At the PBE level, Sc2As (I4/mmm) shows a ρ of 4.56 g/cm3, an energy above the convex hull of competing phases of 43 meV per atom, a cohesive energy per atom of 4.69 eV/atom and a density of states at the Fermi level of 1.30 per eV per atom. According to r²SCAN, LiNiSn (Cmcm) has an average volume per atom of 16.1 Å³ per atom. According to r²SCAN, KCo2Ge2 (I4/mmm) has an average volume per atom of 19.2 Å³ per atom. According to r²SCAN, Na2CaCl4 (Imma) has an average volume per atom of 27.3 Å³ per atom.